First-principles data

With hybrid DFT (HSE06), we obtain for Co3Cu2AgIn2 (space group R3m, rhombohedral) an E_f of -0.01 eV/atom.

Calculations on Nb4W5 (space group I4/mmm, tetragonal) ([110] axis strained uniaxially by +1.2%) with HSE03 yield a calculated E_gap of 0.00 eV.

With DFT-PBEsol, we obtain for Nb2Cu (space group P63/mmc) a V/N of 15.6 Å³/atom.

With PBEsol+DMFT, we obtain for Rh4Au2Ni5 (space group P-1, triclinic) a largest long-lived d-shell local moment in the paramagnetic state of 0.323 Bohr magnetons, a largest instantaneous d-shell magnetic moment of 1.275 Bohr magnetons and a QP mass enhancement of 1.765.

With DFT-PBEsol, we obtain for CuCNS (space group P63mc) (-4.5% uniaxial strain along [11-20]) a directionally averaged hole effective mass (harmonic mean) of 0.787 m_e, a strain-induced change in total energy of 4.238 meV atom⁻¹ and a uniaxial stress (+ tensile, − compressive) of -1.740 GPa.

Calculations on CrMnAs2 (space group Pmn2_1, orthorhombic) ((100) plane strained biaxially by +1%, remaining dimensions unchanged) with PBEsol+DMFT yield a largest long-lived d-shell local moment in the paramagnetic state of 1.888 Bohr magnetons and a largest instantaneous d-shell magnetic moment of 2.580 Bohr magnetons.

With DFT-PBEsol, we obtain for MgIrLi2 (space group F-43m, cubic) (remark: doubtful) an average nearest-neighbor distance of 2.667 Å.

Calculations on hexagonal WO3 (space group P6/mmm, hexagonal) ((11-20) plane strained biaxially by +2%, remaining dimensions unchanged) with hybrid DFT (HSE06) (remark: doubtful) yield a directionally averaged hole effective mass (harmonic mean) of 1.842 m_e.